Simulation summary

- tetragonal BiPd2F11 [I4/mcm]: r²SCAN Bader partial charge averaged over Bi sites 2.41 e, Bader partial charge averaged over Pd sites 1.93 e, Bader partial charge averaged over F sites -0.57 e
- tetragonal La7SiBi2N2 [I4/mmm]: r2SCAN+rVV10 Bader partial charge averaged over La sites 1.30 e, Bader partial charge averaged over Si sites -1.99 e, Bader partial charge averaged over Bi sites -1.74 e, Bader partial charge averaged over N sites -1.81 e